Relaxed structures from a DFT study of Cu on Al's site at the Al core of the 30° Shockley partial in AlAs (F-43m)

They can include metastable forms and reference structures, such as a clean host or a free molecule. Learned potentials proposed many of the starting structures, and made any amorphous part.

The defect in the perfect supercell (Al287As288Cu, charge +1, net moment 3 μB), relaxed in r2SCAN:
576
Lattice="20.8685 -19.675 0 20.8685 19.675 0 0 0 16.0646" pbc="T T T"
As 20.87 -17.215 0
Al 23.189 -16.395 0
As 16.233 -13.937 -0.001
As 23.189 -13.936 0
Al 18.552 -13.116 0
Al 25.508 -13.117 0.001
As 11.595 -10.658 0
As 18.552 -10.657 0
As 25.509 -10.656 -0.001
Al 13.914 -9.838 0
Al 20.87 -9.837 0
Al 27.829 -9.838 0.002
As 13.913 -7.379 0
As 20.871 -7.377 0
Al 9.275 -6.56 0
Al 16.232 -6.559 0
Al 23.189 -6.556 0
As 9.275 -4.1 0
As 16.231 -4.099 0
As 23.187 -4.097 -0.001
As 37.1 -4.097 0.001
Al 4.639 -3.279 -0.001
Al 11.594 -3.281 0
Al 18.549 -3.278 0
Al 25.504 -3.277 0
As 4.638 -0.82 0
As 11.593 -0.82 0
As 18.549 -0.819 0
As 25.505 -0.819 0
As 39.419 -0.818 0
Al 0.003 0.002 0
Al 6.957 -0.001 0
Al 13.912 -0.002 0
Al 20.868 0.001 0
Al 27.822 0.002 0
Al 34.783 -0.002 0.001
As 6.956 2.459 0
As 13.912 2.46 0
As 20.868 2.46 0
As 27.824 2.46 0
As 34.782 2.458 -0.001
Al 9.275 3.276 0
Al 16.231 3.277 0
Al 23.187 3.28 0
Al 30.143 3.277 0
Al 37.102 3.279 0
As 9.275 5.738 0.001
As 16.232 5.739 0
As 23.187 5.739 0
As 30.144 5.737 0
Al 11.593 6.554 -0.001
Al 18.551 6.557 0
Al 25.506 6.558 0
Al 32.463 6.557 0
As 11.593 9.018 0
As 18.551 9.018 -0.001
As 25.506 9.017 0
Al 20.871 9.837 0
Al 27.826 9.836 0
As 20.868 12.297 -0.001
As 27.824 12.296 0
Al 23.189 13.117 0
As 23.187 15.576 0
Al 18.555 16.399 -0.001
Al 19.712 -16.394 2.008
As 19.711 -13.935 2.008
As 26.665 -13.937 2.009
Al 15.074 -13.117 2.008
Al 22.03 -13.116 2.008
As 15.073 -10.658 2.008
As 22.031 -10.656 2.007
As 28.984 -10.659 2.009
Al 10.435 -9.839 2.008
Al 17.392 -9.837 2.008
Al 24.349 -9.837 2.008
As 10.434 -7.379 2.008
As 17.392 -7.378 2.008
As 24.354 -7.378 2.005
As 31.305 -7.38 2.006
Al 12.754 -6.559 2.008
Al 19.711 -6.557 2.008
Al 26.673 -6.556 2.008
Al 33.617 -6.553 1.99
As 5.796 -4.1 2.008
As 12.753 -4.099 2.008
As 19.709 -4.098 2.008
As 26.666 -4.098 2.007
As 33.625 -4.097 2.008
Al 8.116 -3.281 2.008
Al 15.072 -3.28 2.008
Al 22.027 -3.277 2.008
Al 28.982 -3.277 2.011
Al 35.943 -3.275 2.009
As 1.16 -0.819 2.008
As 8.115 -0.821 2.008
As 15.071 -0.819 2.008
As 22.027 -0.818 2.008
As 28.984 -0.82 2.007
As 35.943 -0.818 2.009
Al 3.479 0 2.008
Al 10.434 -0.002 2.008
Al 17.39 0 2.008
Al 24.345 0.001 2.008
Al 31.302 -0.006 2.01
Al 38.262 0.004 2.008
As 3.478 2.459 2.008
As 10.434 2.459 2.008
As 17.39 2.461 2.009
As 24.346 2.46 2.009
As 31.306 2.455 2.005
As 38.261 2.461 2.008
Al 5.797 3.278 2.009
Al 12.752 3.277 2.007
Al 19.709 3.279 2.008
Al 26.664 3.28 2.008
Al 33.623 3.278 2.009
As 12.751 5.739 2.007
As 19.709 5.74 2.008
As 26.665 5.738 2.008
As 33.623 5.737 2.007
Al 8.115 6.555 2.009
Al 15.067 6.559 2.002
Al 22.028 6.558 2.009
Al 28.984 6.557 2.008
As 15.069 9.027 2.005
As 22.027 9.018 2.009
As 28.985 9.016 2.008
Al 10.432 9.835 2.008
Al 17.39 9.839 2.004
Al 24.347 9.837 2.008
As 17.381 12.298 2.005
As 24.345 12.296 2.009
Al 19.707 13.122 2.002
Al 26.666 13.116 2.008
As 19.709 15.578 2.008
Al 22.03 16.398 2.008
As 20.87 -17.215 4.016
Al 23.188 -16.396 4.016
As 16.233 -13.935 4.016
As 23.188 -13.936 4.016
Al 18.552 -13.115 4.016
Al 25.506 -13.118 4.017
As 11.595 -10.658 4.016
As 18.552 -10.656 4.016
As 25.506 -10.658 4.016
Al 13.914 -9.838 4.016
Al 20.871 -9.836 4.016
Al 27.824 -9.84 4.017
As 13.914 -7.378 4.016
As 20.873 -7.377 4.015
As 27.827 -7.38 4.016
Al 9.275 -6.56 4.016
Al 16.233 -6.558 4.016
Al 23.191 -6.557 4.014
Al 30.142 -6.557 4.016
As 9.274 -4.1 4.016
As 16.232 -4.098 4.016
As 23.189 -4.098 4.015
As 30.145 -4.1 4.015
As 37.101 -4.096 4.016
Al 4.638 -3.279 4.016
Al 11.594 -3.281 4.016
Al 18.549 -3.278 4.016
Al 25.506 -3.278 4.016
Al 32.462 -3.277 4.018
As 4.637 -0.82 4.016
As 11.593 -0.821 4.016
As 18.549 -0.817 4.017
As 25.506 -0.82 4.016
As 32.465 -0.82 4.017
As 39.42 -0.818 4.016
Al 0.002 0.002 4.017
Al 6.956 -0.002 4.016
Al 13.911 -0.001 4.016
Al 20.868 0.001 4.016
Al 27.824 0.001 4.016
Al 34.784 0.003 4.016
As 6.956 2.458 4.016
As 13.911 2.46 4.016
As 20.868 2.461 4.017
As 27.826 2.459 4.016
As 34.783 2.46 4.016
Al 9.274 3.276 4.016
Al 16.228 3.281 4.014
Al 23.187 3.28 4.017
Al 30.144 3.276 4.015
Al 37.102 3.282 4.016
As 9.274 5.737 4.016
As 16.228 5.745 4.014
As 23.187 5.739 4.017
As 30.146 5.735 4.015
Al 11.591 6.555 4.016
Al 18.548 6.559 4.015
Al 25.506 6.558 4.016
Al 32.464 6.557 4.016
As 11.592 9.016 4.015
As 18.547 9.02 4.015
As 25.505 9.018 4.017
Al 13.907 9.838 4.014
Al 20.867 9.839 4.015
Al 27.825 9.836 4.016
As 13.912 12.297 4.01
As 20.861 12.298 4.014
As 27.823 12.295 4.017
Al 16.229 13.122 4.014
Al 23.185 13.118 4.015
As 23.186 15.576 4.016
Al 18.552 16.4 4.016
Al 19.711 -16.394 6.024
As 19.71 -13.935 6.024
As 26.665 -13.938 6.024
Al 15.074 -13.115 6.024
Al 22.029 -13.116 6.024
As 15.074 -10.657 6.024
As 22.029 -10.657 6.024
As 28.984 -10.659 6.024
Al 10.436 -9.839 6.024
Al 17.393 -9.836 6.024
Al 24.347 -9.838 6.024
As 10.435 -7.38 6.024
As 17.394 -7.377 6.024
As 24.349 -7.379 6.023
As 31.303 -7.38 6.023
Al 12.754 -6.559 6.024
Al 19.713 -6.557 6.024
Al 26.666 -6.558 6.024
Al 33.615 -6.553 6.024
As 5.796 -4.1 6.024
As 12.753 -4.1 6.024
As 19.71 -4.098 6.024
As 26.667 -4.1 6.024
As 33.624 -4.097 6.024
Al 8.116 -3.281 6.024
Al 15.071 -3.279 6.024
Al 22.028 -3.278 6.023
Al 28.983 -3.278 6.024
Al 35.943 -3.275 6.024
As 1.16 -0.819 6.024
As 8.115 -0.821 6.024
As 15.071 -0.819 6.024
As 22.028 -0.819 6.024
As 28.985 -0.82 6.024
As 35.942 -0.818 6.024
Al 3.48 0 6.024
Al 10.434 -0.002 6.024
Al 17.388 0.002 6.024
Al 24.346 0.001 6.024
Al 31.303 0 6.024
Al 38.261 0.003 6.023
As 3.479 2.459 6.024
As 10.433 2.458 6.024
As 17.388 2.465 6.024
As 24.347 2.46 6.024
As 31.305 2.458 6.024
As 38.261 2.461 6.024
Al 5.797 3.278 6.024
Al 12.751 3.277 6.024
Al 19.708 3.281 6.024
Al 26.665 3.279 6.024
Al 33.623 3.28 6.024
As 12.751 5.738 6.023
As 19.707 5.742 6.024
As 26.666 5.738 6.024
As 33.624 5.739 6.024
Al 8.114 6.556 6.024
Al 15.067 6.559 6.024
Al 22.027 6.559 6.024
Al 28.986 6.555 6.024
As 15.069 9.021 6.024
As 22.025 9.019 6.024
As 28.985 9.015 6.024
Al 10.432 9.835 6.022
Al 17.388 9.84 6.024
Al 24.346 9.838 6.024
As 17.387 12.299 6.024
As 24.341 12.297 6.024
Al 19.707 13.121 6.024
Al 26.663 13.116 6.024
As 19.709 15.578 6.024
Al 22.029 16.398 6.024
As 20.87 -17.215 8.032
Al 23.188 -16.396 8.032
As 16.233 -13.935 8.032
As 23.188 -13.936 8.032
Al 18.552 -13.115 8.032
Al 25.506 -13.118 8.032
As 11.595 -10.659 8.033
As 18.552 -10.656 8.032
As 25.506 -10.658 8.032
Al 13.914 -9.838 8.032
Al 20.871 -9.837 8.032
Al 27.823 -9.84 8.032
As 13.914 -7.378 8.032
As 20.873 -7.377 8.033
As 27.826 -7.38 8.032
Al 9.275 -6.56 8.032
Al 16.233 -6.558 8.032
Al 23.191 -6.557 8.032
Al 30.141 -6.557 8.028
As 9.274 -4.1 8.032
As 16.232 -4.098 8.032
As 23.189 -4.098 8.032
As 30.145 -4.099 8.033
As 37.101 -4.095 8.031
Al 4.638 -3.279 8.032
Al 11.593 -3.281 8.032
Al 18.55 -3.278 8.032
Al 25.505 -3.278 8.031
Al 32.462 -3.277 8.031
As 4.638 -0.821 8.032
As 11.593 -0.821 8.032
As 18.549 -0.817 8.032
As 25.506 -0.82 8.032
As 32.465 -0.82 8.032
As 39.42 -0.818 8.031
Al 0.002 0.002 8.032
Al 6.956 -0.002 8.032
Al 13.911 -0.001 8.032
Al 20.868 0.001 8.031
Al 27.823 0.001 8.031
Al 34.783 0.003 8.031
As 6.956 2.458 8.032
As 13.911 2.46 8.032
As 20.868 2.461 8.031
As 27.826 2.459 8.032
As 34.783 2.46 8.032
Al 9.274 3.276 8.032
Al 16.228 3.281 8.034
Al 23.187 3.28 8.031
Al 30.144 3.276 8.032
Al 37.102 3.281 8.031
As 9.274 5.737 8.032
As 16.228 5.745 8.034
As 23.187 5.739 8.031
As 30.146 5.735 8.033
Al 11.591 6.555 8.03
Al 18.548 6.56 8.033
Al 25.506 6.558 8.031
Al 32.464 6.557 8.032
As 11.591 9.016 8.03
As 18.546 9.021 8.033
As 25.506 9.017 8.031
Al 13.907 9.838 8.033
Al 20.867 9.839 8.034
Al 27.825 9.836 8.031
As 13.912 12.297 8.038
As 20.861 12.298 8.034
As 27.823 12.295 8.031
Al 16.228 13.123 8.034
Al 23.184 13.118 8.034
As 23.186 15.576 8.032
Al 18.552 16.4 8.031
Al 19.712 -16.394 10.04
As 19.711 -13.935 10.04
As 26.665 -13.938 10.04
Al 15.074 -13.117 10.04
Al 22.03 -13.116 10.04
As 15.073 -10.658 10.04
As 22.03 -10.656 10.04
As 28.984 -10.659 10.039
Al 10.435 -9.839 10.04
Al 17.392 -9.837 10.04
Al 24.349 -9.837 10.04
As 10.434 -7.379 10.04
As 17.392 -7.378 10.04
As 24.353 -7.378 10.042
As 31.302 -7.38 10.038
Al 12.754 -6.559 10.04
Al 19.711 -6.557 10.04
Al 26.672 -6.556 10.039
As 5.797 -4.1 10.04
As 12.753 -4.1 10.04
As 19.709 -4.098 10.04
As 26.666 -4.098 10.041
As 33.624 -4.098 10.042
Al 8.116 -3.281 10.04
Al 15.072 -3.28 10.04
Al 22.027 -3.278 10.039
Al 28.982 -3.276 10.037
Al 35.943 -3.275 10.038
As 1.16 -0.819 10.04
As 8.115 -0.821 10.04
As 15.071 -0.82 10.04
As 22.027 -0.819 10.039
As 28.984 -0.82 10.041
As 35.943 -0.818 10.039
Al 3.48 0 10.04
Al 10.434 -0.002 10.04
Al 17.389 0 10.04
Al 24.345 0.001 10.04
Al 31.302 -0.006 10.039
Al 38.262 0.003 10.038
As 3.479 2.459 10.04
As 10.434 2.458 10.04
As 17.39 2.461 10.04
As 24.346 2.46 10.04
As 31.306 2.455 10.043
As 38.261 2.461 10.039
Al 5.797 3.277 10.04
Al 12.752 3.276 10.04
Al 19.709 3.279 10.04
Al 26.665 3.28 10.04
Al 33.623 3.278 10.04
As 12.751 5.738 10.039
As 19.709 5.739 10.039
As 26.665 5.738 10.04
As 33.623 5.737 10.041
Al 8.115 6.555 10.039
Al 15.067 6.558 10.046
Al 22.028 6.558 10.04
Al 28.985 6.557 10.04
As 15.068 9.026 10.043
As 22.028 9.018 10.04
As 28.985 9.016 10.04
Al 10.432 9.835 10.036
Al 17.389 9.839 10.044
Al 24.348 9.837 10.04
As 17.379 12.298 10.044
As 24.345 12.296 10.04
Al 19.706 13.121 10.046
Al 26.665 13.116 10.04
As 19.709 15.578 10.04
Al 22.03 16.398 10.04
Al 33.614 -6.554 10.057
As 20.87 -17.215 12.048
Al 23.19 -16.395 12.048
As 16.233 -13.937 12.048
As 23.189 -13.936 12.048
Al 18.552 -13.116 12.048
Al 25.509 -13.117 12.048
As 11.595 -10.659 12.048
As 18.552 -10.657 12.048
As 25.509 -10.657 12.049
Al 13.914 -9.838 12.048
Al 20.87 -9.837 12.048
Al 27.828 -9.839 12.047
As 13.913 -7.379 12.048
As 20.871 -7.377 12.048
Al 9.275 -6.56 12.048
Al 16.232 -6.559 12.048
Al 23.189 -6.556 12.048
Al 30.157 -6.552 12.047
As 9.275 -4.1 12.048
As 16.231 -4.099 12.048
As 23.187 -4.098 12.048
As 30.142 -4.096 12.049
As 37.099 -4.097 12.047
Al 4.639 -3.279 12.048
Al 11.594 -3.281 12.048
Al 18.549 -3.279 12.048
Al 25.504 -3.277 12.048
As 4.638 -0.82 12.048
As 11.593 -0.82 12.048
As 18.549 -0.819 12.048
As 25.505 -0.819 12.048
As 39.419 -0.819 12.047
Al 0.004 0.002 12.048
Al 6.957 -0.001 12.048
Al 13.912 -0.002 12.048
Al 20.868 0.001 12.047
Al 27.822 0.002 12.048
Al 34.783 -0.002 12.047
As 6.956 2.459 12.048
As 13.912 2.459 12.048
As 20.868 2.46 12.048
As 27.824 2.46 12.048
As 34.782 2.458 12.049
Al 9.275 3.276 12.048
Al 16.231 3.277 12.048
Al 23.187 3.28 12.048
Al 30.143 3.277 12.048
Al 37.102 3.279 12.047
As 9.274 5.737 12.047
As 16.232 5.739 12.048
As 23.187 5.739 12.048
As 30.144 5.737 12.048
Al 11.592 6.552 12.047
Al 18.551 6.557 12.048
Al 25.506 6.558 12.048
Al 32.463 6.557 12.048
As 11.592 9.016 12.044
As 18.551 9.017 12.048
As 25.506 9.017 12.048
Al 20.871 9.837 12.048
Al 27.826 9.836 12.048
As 20.868 12.296 12.048
As 27.824 12.296 12.048
Al 23.189 13.117 12.048
As 23.187 15.576 12.048
Al 18.554 16.399 12.048
As 27.832 -7.379 12.054
Al 32.464 -3.294 12.054
As 32.466 -0.825 12.054
Al 13.905 9.841 12.062
As 13.887 12.309 12.094
Al 16.219 13.123 12.063
Al 19.711 -16.398 14.056
As 19.71 -13.938 14.056
As 26.669 -13.932 14.056
Al 15.073 -13.117 14.056
Al 22.03 -13.117 14.056
As 15.073 -10.658 14.056
As 22.03 -10.657 14.056
As 28.99 -10.65 14.057
Al 10.435 -9.839 14.056
Al 17.392 -9.837 14.056
Al 24.349 -9.837 14.056
As 10.435 -7.379 14.056
As 17.392 -7.378 14.056
As 24.349 -7.378 14.056
As 31.353 -7.36 14.05
Al 12.754 -6.56 14.056
Al 19.71 -6.557 14.056
Al 26.668 -6.555 14.057
Cu 33.618 -6.554 14.058
As 33.621 -4.151 14.057
As 5.797 -4.1 14.056
As 12.753 -4.1 14.056
As 19.709 -4.098 14.056
As 26.664 -4.097 14.056
Al 8.117 -3.28 14.056
Al 15.072 -3.28 14.056
Al 22.027 -3.278 14.056
Al 28.98 -3.276 14.057
Al 35.936 -3.294 14.057
As 1.161 -0.818 14.056
As 8.116 -0.82 14.056
As 15.072 -0.82 14.056
As 22.027 -0.819 14.056
As 28.983 -0.819 14.056
As 35.935 -0.826 14.056
Al 3.481 0.001 14.056
Al 10.434 -0.002 14.056
Al 17.39 0 14.056
Al 24.345 0.001 14.056
Al 31.301 -0.003 14.057
Al 38.262 -0.004 14.056
As 3.48 2.461 14.056
As 10.434 2.459 14.056
As 17.39 2.46 14.056
As 24.346 2.46 14.056
As 31.304 2.457 14.056
As 38.257 2.456 14.056
Al 5.8 3.28 14.056
Al 12.752 3.276 14.056
Al 19.709 3.279 14.056
Al 26.664 3.28 14.056
Al 33.622 3.278 14.057
As 12.753 5.739 14.056
As 19.709 5.739 14.056
As 26.665 5.739 14.056
As 33.623 5.737 14.056
Al 8.123 6.558 14.056
Al 15.072 6.552 14.057
Al 22.029 6.558 14.056
Al 28.984 6.557 14.056
As 15.075 9.016 14.056
As 22.028 9.018 14.057
As 28.984 9.016 14.056
Al 10.45 9.845 14.053
Al 17.394 9.835 14.055
Al 24.348 9.837 14.056
As 17.392 12.295 14.056
As 24.346 12.296 14.056
Al 19.715 13.119 14.056
Al 26.666 13.116 14.056
As 19.709 15.577 14.056
Al 22.032 16.398 14.056
As 13.891 12.313 16.017
As 27.835 -7.379 16.058
Al 30.162 -6.553 16.06
As 30.143 -4.097 16.063
Al 32.465 -3.293 16.061
As 32.466 -0.825 16.06
Al 13.906 9.845 16.05
Al 16.223 13.123 16.051
